Calculated properties

[HSE06 + SOC] tetragonal BaMg2Pb2 [P4/nmm], conduction-band electrons: highest power factor over relaxation time (600 K) = 30 ×10¹⁰ W/(m K² s)
[HSE06 + SOC] FePS [P21/c], holes: highest power factor over relaxation time (300 K) = 11 ×10¹⁰ W/(m K² s), highest power factor over relaxation time (600 K) = 30 ×10¹⁰ W/(m K² s), highest power factor over relaxation time (900 K) = 46 ×10¹⁰ W/(m K² s)
[r2SCAN + SOC] trigonal BiAlTeO6 [P-31c], hole transport: highest power factor over relaxation time (300 K) = 9.9 ×10¹⁰ W/(m K² s)
[HSE06 + SOC] rhombohedral Bi2Ge2Te5 [R3m], conduction-band electrons: highest power factor over relaxation time (300 K) = 10 ×10¹⁰ W/(m K² s), highest power factor over relaxation time (600 K) = 25 ×10¹⁰ W/(m K² s), highest power factor over relaxation time (900 K) = 32 ×10¹⁰ W/(m K² s)
[r2SCAN + SOC] triclinic Cs2Hg3Sn2S8 [P-1], hole transport: highest power factor over relaxation time (600 K) = 18 ×10¹⁰ W/(m K² s), highest power factor over relaxation time (900 K) = 23 ×10¹⁰ W/(m K² s)
[r2SCAN + SOC] rhombohedral ordered Ba0.8Sr0.2Te [R-3m], hole transport: highest power factor over relaxation time (with a coefficient of at least 100 microvolt per K, 600 K) = 13 ×10¹⁰ W/(m K² s)
[HSE06 + SOC] tetragonal AgCuCdSnSe4 [I-4], hole transport: highest power factor over relaxation time (300 K) = 8.9 ×10¹⁰ W/(m K² s), highest power factor over relaxation time (600 K) = 31 ×10¹⁰ W/(m K² s), highest power factor over relaxation time (900 K) = 54 ×10¹⁰ W/(m K² s)
[r2SCAN + SOC] orthorhombic BaSi2O5, hole transport (remark: The holes are so heavy that they may hop rather than move in bands, which the calculation assumes): highest power factor over relaxation time (300 K) = 7.0 ×10¹⁰ W/(m K² s)
[r2SCAN + SOC] WMo2Te6 [P3m1], holes (remark: The undoped crystal's own electrons and holes change the coefficient by 10 μV/K or more up to 10¹⁸ per cm³ at 600 K and up to 10¹⁹ at 900 K, and the second set's often at heavier doping and lower temperature too. Those values hang on the gap, and on giving electrons and holes the same relaxation time. r2SCAN usually makes a gap too narrow. HSE06 gives these bands a gap of 0.87 eV): highest power factor over relaxation time (with a coefficient of at least 100 microvolt per K, 300 K) = 2.3 ×10¹⁰ W/(m K² s), highest power factor over relaxation time (with a coefficient of at least 100 microvolt per K, 600 K) = 4.6 ×10¹⁰ W/(m K² s)
[r2SCAN + SOC] rhombohedral CdIn4Sb4Se [R3m], hole transport (remark: The undoped crystal's own electrons and holes change the coefficient by 10 μV/K or more up to 10¹⁸ per cm³ at 300 K, up to 10¹⁹ at 600 K and up to 10²⁰ at 900 K, and the second set's often at heavier doping and lower temperature too. Those values, of which some even have their sign reversed, hang on the gap, and on giving electrons and holes the same relaxation time. r2SCAN can close a real gap. HSE06 gives these bands a gap of 0.09 eV): highest power factor over relaxation time (300 K) = 2.6 ×10¹⁰ W/(m K² s), highest power factor over relaxation time (600 K) = 7.7 ×10¹⁰ W/(m K² s), highest power factor over relaxation time (900 K) = 14 ×10¹⁰ W/(m K² s)
[r2SCAN + SOC] lautite (CuAsS), hole transport (remark: The undoped crystal's own electrons and holes change the coefficient by 10 μV/K or more up to 10¹⁹ per cm³ at 300 K, up to 10²⁰ at 600 K and up to 10²⁰ at 900 K, and the second set's often at heavier doping and lower temperature too. Those values, of which some even have their sign reversed, hang on the overlap, and on giving electrons and holes the same relaxation time. r2SCAN can close a real gap. HSE06 gives these bands a gap of 0.57 eV): highest power factor over relaxation time (300 K) = 6.5 ×10¹⁰ W/(m K² s)
[HSE06 + SOC] Heusler Fe2TiSi, hole transport: highest power factor over relaxation time (300 K) = 9.6 ×10¹⁰ W/(m K² s), highest power factor over relaxation time (600 K) = 27 ×10¹⁰ W/(m K² s), highest power factor over relaxation time (900 K) = 47 ×10¹⁰ W/(m K² s)